Computed values

| Formula | Space group | System | Method | Computed E_g [eV] | measured |
|---|---|---|---|---|---|
| antifluorite Na2Se | Fm-3m | on the r2SCAN+rVV10 structure | PBE0 | 3.7 | - |
| Yb2Ti2O7 | Fd-3m | - | HSE06+D3 | 4.3 | - |
| post-perovskite CaPtO3 | - | - | MS2 | 1.7 | - |
| 2H-tin(IV) sulfide | - | - | HSE06, corrected for spin-orbit coupling | 2.5 | band gap = 2.2 eV (298 K, direct) |
| inverse spinel NFO | Imma, No. 74 | - | r2SCAN0 | 4.0 | - |
| Rb2AgVS4 | Fddd | - | BLYP | 1.3 | - |
| NaCl-type calcium selenide | - | - | GGA-PBEsol | 1.9 | band gap = 3.85 eV (NaCl type, single crystal, 2 K, indirect, X conduction band to Gamma valence band) |
| cesium mercury sulfide Cs2Hg6S7 | P42nm, No. 102 | based on the r²SCAN-rVV10 crystal structure | CAM-B3LYP | 4.0 | band gap = 1.65 eV |